Computed values

vdW-DF3-opt1 run on Cs6TeSO8F2 [F-43m] (remark: doubtful: it includes the strain energy of another functional's geometry) finished: energy of mixing ΔE_mix (reference states: Cs3TeO4F and Cs3SO4F, both in space group P-43m) = 8.246 meV/atom